Calculations on Ir-193 Mossbauer data on IrHfGe (space group Pnma, #62) with DFT (r2SCAN) yield an isomer shift against Ir metal (Ir) of -0.21 mm/s.
Calculations on Sn₂Sc₆Si (space group P6̄2m, #189) with DFT (r2SCAN) yield a field gradient Vzz (Sn) of 7.38 ×10²¹ V/m², a field gradient's asymmetry (Sn) of 0.00, a field gradient Vzz (Si) of -2.75 ×10²¹ V/m² and a field gradient's asymmetry (Si) of 0.00.
Calculations on MoTiBa₃O₈ (space group R3m, #160) with hybrid DFT (HSE06) yield a computed band gap of 4.2 eV.
With r2SCAN+rVV10, we obtain for InPa2Se6 (space group C2/m) a formation energy of -1.3 eV/atom.
With DFT (r2SCAN), we obtain for RhFrF₆ (space group R3̄, #148) a largest spin moment within a sphere of 1.02 μB.
With hybrid DFT (HSE06), we obtain for TiHf₂C₃ (space group P3̄m1, #164) a computed band gap of 0.0 eV.
Calculations on CaIr6In6 (space group Immm) with DFT (r2SCAN) yield a field gradient Vzz (Ca) of -0.39 ×10²¹ V/m², a field gradient's asymmetry (Ca) of 0.32, a quadrupole coupling size (Ca) of 0.387 MHz and a highest NQR line (Ca) of 0.082 MHz.
Calculations on PtRh₃Sr₂Ge₄ (space group P4̄m2, #115) with DFT (r2SCAN) yield a field gradient Vzz (Sr) of 1.56 ×10²¹ V/m², a field gradient's asymmetry (Sr) of 0.02, a quadrupole coupling size (Sr) of 11.5 MHz and a highest NQR line (Sr) of 1.92 MHz.
Calculations on Ga₂Cu₃Y (space group P6₃/mmc, #194) with DFT (r2SCAN) yield a states at the Fermi level of 0.39 per eV per atom.
Calculations on Pa₂S₅ (space group C2/c, #15) with DFT (r2SCAN) yield an electrons per atom (filled shells, Pa 6d) of 2.7, an electrons per atom (filled shells, Pa 5f) of 1.6, a band centre from the valence band top (filled shells, Pa 5f) of -2.18 eV, an electrons per atom (filled shells, S 3p) of 4.3 and a band centre from the valence band top (filled shells, S 3p) of -2.92 eV.
With r2SCAN+rVV10, we obtain for Tb7PtI12 (space group R-3) an elastic constant (C11) of 46.9 GPa, an elastic constant (C12) of 13.9 GPa, an elastic constant (C13) of 14.2 GPa, an elastic constant (C33) of 42.7 GPa, an elastic constant (C44) of 16.2 GPa and an elastic constant (C14) of 3.5 GPa.
With DFT (r2SCAN), we obtain for Mo₂KSbO₈ (space group P1̄, #2) an elastic constant (C24) of 3.8 GPa, an elastic constant (C25) of -2.0 GPa, an elastic constant (C26) of 0.9 GPa, an elastic constant (C34) of -3.0 GPa, an elastic constant (C35) of -4.2 GPa and an elastic constant (C36) of -3.6 GPa.
With DFT (r2SCAN), we obtain for Y4PS3 (space group Cmmm) a mean Bader basin volume (Y) of 15.2 Å³, a mean Bader basin volume (P) of 29.4 Å³ and a mean Bader basin volume (S) of 27.5 Å³.
With DFT (r2SCAN), we obtain for Sr2Pt6SiAs (space group R-3m) a formation energy of -0.8 eV/atom.
With DFT (r2SCAN), we obtain for GaAuMg₂ (space group Fm3̄m, #225) a mean Bader charge (Mg) of 1.60 e, a mean Bader charge (Au) of -2.10 e and a mean Bader charge (Ga) of -1.09 e.
Calculations on Zn₂La (space group Imma, #74) with DFT (r2SCAN) yield a mean Bader basin volume (La) of 24.3 Å³ and a mean Bader basin volume (Zn) of 21.0 Å³.